α-cristobalite SiO$_2$(101) slab with single (Q3) silanols at a coverage of 4.9 nm⁻², surface O atom (bonded to Si, and to W of the adsorbate; 0.1 Å below the adsorbate-free surface's top heavy atom) beside the adsorbed product of the step O-WF5* + Si2H6 → O-WHF4* + SiH2(SiH3)F (earlier: WF6 binds at O-H and loses F as HF), adsorption density 0.61 nm⁻² by PBEsol ΔSCF on r2SCAN+rVV10 geometries (remark: its lab check passed, but had no case like this; the product may have lower forms) => O 1s XPS peak position on a binding-energy scale zeroed at the adsorbate-free surface's vacuum level and calibrated with one measured line 538.09 eV, ΔE$_B$(O 1s) relative to the substrate line 0.15 eV
4H-SiC (P63mc) with Ga on 2.78% of the C sites (1.3×10²¹ cm⁻³), periodic array of neutral dopants, site beside 4 Si (hexagonal), at the undoped r2SCAN lattice, site symmetry 3m by r²SCAN (remark: not checked against measurements; another form is close in energy, and other methods may prefer it) => average Ga nearest-neighbor distance 2.159 angstrom, minimum nearest-neighbor bond length d$_{min}$ of Ga 2.148 angstrom, largest distance from Ga to a nearest neighbor 2.162 angstrom, displacement Δr of Ga relative to the host lattice site 0.04 angstrom, spin magnetic moment per dopant atom 0.76 μ_B, mean NN distance d$_{NN}$ of the replaced atom (undoped host) 1.886 angstrom
gas-phase addition pathway from MoO$_2$Br$_2$ + HCl to MoO(OH)Br$_2$Cl by transition-state theory with Eckart tunneling on PW6B95-D3(BJ)//ωB97X-D3(BJ) (remark: not checked against measurements; part of the path wasn't followed, so the barrier may be higher; may be far slower at low pressure) => base-10 logarithm of the limiting high-pressure rate constant k$_∞$ in cm³ molecule⁻¹ s⁻¹ at 100 °C -21.9, base-10 logarithm of the limiting high-pressure rate constant k$_∞$ in cm³ molecule⁻¹ s⁻¹ at 200 °C -20.2, base-10 logarithm of the limiting high-pressure rate constant k$_∞$ in cm³ molecule⁻¹ s⁻¹ at 300 °C -19.0, base-10 logarithm of the limiting high-pressure rate constant k$_∞$ in cm³ molecule⁻¹ s⁻¹ at 400 °C -18.1
amorphous phase of In-Ga-Zn-O with 1:3:2 cation stoichiometry, O atom (bonded to 3 Ga; 2.81 Å from the defect) at an O vacancy holding one H (charge -1; as H on metal; the missing O was bonded to 1 In and 2 Ga; nearest metals Ga at 1.8 Å, Ga at 2.0 Å, Ga at 2.8 Å, In at 3.0 Å and Zn at 3.3 Å) by HSE06 on r2SCAN geometries (remark: such values missed their lab check; a learned potential made the glass; metals trap two of the electrons, and in HSE06 such forms are almost never as stable as charge +1; includes a lasting rearrangement of the glass) => ¹⁷O quadrupolar coupling constant C_Q 5.25 MHz
clean (0001) surface of cobalt, In atom (in CH3In; bonded to C, and to 3 Co of the surface) of reacted InMe3 (split into CH3In (on Co) and 2 × CH3 (on Co)), adsorption density 1.19 nm⁻² by RPBE ΔSCF on r2SCAN+rVV10 geometries (remark: not checked against measurements; other products may be lower) => core-level In 3d5/2 binding-energy shift (relative to In bonded to 3 C in gaseous InMe3, after adding the adsorbate-free surface's work function) -1.63 eV
polar orthorhombic (Pca21) Hf$_{0.5}$Zr$_{0.5}$O$_2$ with Gd on 6.25% of the cation sites and compensating vacancies on 1.56% of the O sites, biaxially strained (-3%) (111) film, single Hf$_{15}$Zr$_{15}$Gd$_2$O$_{63}$ SQS, coherent polarization reversal through the tetragonal structure by GGA-PBEsol (remark: not checked against measurements) => ferroelectric switching energy barrier 36.0 meV per formula unit, ΔE between final and initial polarization states, E$_{final}$ − E$_{initial}$, with dopants kept on their original sites 25.8 meV per formula unit, ferroelectric polarization P$_s$ along c, half of the total reversal 2P_s 52.0 μC/cm²
La dissolved interstitially in low-k organosilicate glass (SiCOH) with two CH3 groups for every three Si, averaged over cells with only the lowest-energy site of each counted by PBEsol on r2SCAN geometries (remark: not checked against measurements; the glass is a bond-switching model) => E(+2/+1) - E$_{VBM}$ 1.22 eV, E(+1/0) - E$_{VBM}$ 4.68 eV
amorphous HfO2 with 6.7 OH per nm², (1-ethyl-1,4-cyclohexadiene)(ethylbenzene)ruthenium adsorbed, 1.19 nm² cell by transition-state theory on r2SCAN+rVV10 (remark: not checked against measurements; crowded by its periodic images; one patch of a glass that a learned potential made) => Arrhenius E$_{des}$ for intact molecular desorption at 250 °C 1.27 eV, log10(ν$_{des}$ / s⁻¹) for desorption of the intact molecule at 250 °C 18.8, log10 of the rate constant for non-dissociative desorption in s⁻¹ at 150 °C 3.7, log10 of the rate constant for non-dissociative desorption in s⁻¹ at 250 °C 6.6, log10 of the rate constant for non-dissociative desorption in s⁻¹ at 350 °C 8.5, log10 of the rate constant for non-dissociative desorption in s⁻¹ at 450 °C 9.9
polar orthorhombic (Pca21) Hf0.5Zr0.5O2, (001) film at -2% biaxial strain, one quasi-random Hf16Zr16O64 cell, lowest unconstrained path found for polarization reversal in 32 formula units by r²SCAN (remark: not checked against measurements; the path passes a structure below both polar states) => ferroelectric switching energy barrier 30.1 meV per formula unit
gaseous WEtF5⁺, doublet, cation of: ethylpentafluorotungsten by ωB97X-D3(BJ) => ZPE correction 2.057 eV
β-Si$_3$N$_4$ (10$\bar{1}$0) surface with NH$_2$ and NH densities of 4.5 and 4.5 nm⁻², respectively, reaction NH2* + H2S → SH* + NH3 (surface group's replacement), 1.32 nm² simulation cell by r2SCAN+rVV10 => formed Si-S bond length in the final state (FS) 2.19 angstrom
Al/TaN/Al trilayer of fcc Al(111) and N-terminated rock-salt TaN(111), 7 atomic planes thick, stack listed bottom to top, 16:13:16 surface unit cells, maximum strain 0.5%, twist between close-packed rows of successive crystals 14° then 14°, leads aligned by r²SCAN (remark: this method missed its lab check; an idealized interface) => adhesion energy per unit area at the upper Al/TaN interface 1.45 J m-2